Calculated properties

Compound, Case, Method, Remark, Binding energy (positive if bound) relative to a free N atom (charge +1 before and after) [eV], Binding energy (positive if bound) relative to a free N atom (charge 0 before and after) [eV], Binding energy (positive if bound) relative to a free N atom (Fermi level at the CBM of amorphous HfO2) [eV]
V_O–N complex near the a-HfO₂/a-SiO₂ interface, 2.7 Å into the amorphous HfO2 from interface 1, HSE, one site in one model; not checked against measurements, 4.04, 6.17, 9.49